crystal & symmetry & system & method & calculated direct band gap [eV] & lab value \\
\hline
Lu2Se3 (lutetium selenide) & R-3c, #167 & - & HSE06 & 3.223 & - \\
4H-SiC & P6_3mc, #186 & +1% (10-10) biaxial strain, out-of-plane dimension fixed & LDA & 3.268 & unstrained SiC (3C, F-43m): smallest direct gap 5.8 eV (X5v-X1c critical point transition, assigned with band calculation, reflectivity) \\